First-principles data

Compound & Symmetry & Case & observed & Method & Remark & Result \\
\hline
TiNi$_2$Ga & No. 123 & biaxially strained by +0.8% in the (001) plane & - & DFT-HSE06 & - & density of states within about 0.2 eV of the Fermi level 0.509 states/eV per atom; mean Fermi velocity 3.810 10⁵ m/s \\
GaAl$_2$BAs$_4$ & No. 44 & - & - & mTASK & - & density of states within about 0.2 eV of the Fermi level 0.249 states/eV per atom \\
bcc Fe & - & ε_[111] = -0.8%, uniaxial & unstrained Fe (Im-3m): ordered moment = 2.2 μB (for Fe, polarized neutron diffraction), magnetic anisotropy constant = 0.0472 MJ/m³ (300 K) & DFT (LDA) & - & density of states within about 0.2 eV of the Fermi level 0.984 states/eV per atom; mean Fermi velocity 4.265 10⁵ m/s; spin polarisation near the Fermi level 36.00 %; largest spin moment on one atom 2.009 μB; magnetocrystalline anisotropy (positive for an easy axis) -0.004 meV/atom; magnetocrystalline anisotropy per volume (positive for an easy axis) -0.063 MJ/m³ \\
Ti$_2$PtSe$_6$ & No. 12 & at p = 4.5 GPa & - & DFT (LDA) & - & density of states within about 0.2 eV of the Fermi level 0.293 states/eV per atom \\
LaSr$_3$Pd & No. 107 & - & - & DFT-r2SCAN & doubtful: the average over energy may be far from the value at the Fermi level itself, and can even change the other way & density of states within about 0.2 eV of the Fermi level 0.989 states/eV per atom \\
Ru$_3$CuGa$_4$ & No. 166 & at p = 4 GPa & - & AM05 & - & density of states within about 0.2 eV of the Fermi level 0.270 states/eV per atom \\
FeCo$_2$Ge$_4$ & No. 12 & - & - & BEEF-vdW & - & density of states within about 0.2 eV of the Fermi level 0.484 states/eV per atom; spin polarisation near the Fermi level -23.70 %; largest spin moment on one atom 0.396 μB \\
ordered Ti$_{0.75}$Hf$_{0.25}$C & No. 65 & biaxially strained by -2% in the (001) plane & - & DFT-PBEsol & - & density of states within about 0.2 eV of the Fermi level 0.149 states/eV per atom; energy relative to the unstrained cell 15.80 meV/atom; mean in-plane stress, positive in tension -12.20 GPa \\